Computed values

crystal; space group; functional; result
NiFeYP₂; I4̄m2; r2SCAN meta-GGA; "ρλ along the worst axis 17.2 ×10⁻¹⁶ Ω m²; current spin polarization 33 %"
C₁₄H₁₄N₂Na₂O₅; Pc; r2SCAN+rVV10; "number of 2p electrons per carbon atom in filled states 2.7; occupied C 2p band centre relative to the VBM -5.20 eV; number of 2p electrons per oxygen atom in filled states 4.8; occupied O 2p band centre relative to the VBM -3.83 eV; number of 2p electrons per nitrogen atom in filled states 4.1; occupied N 2p band centre relative to the VBM -5.55 eV"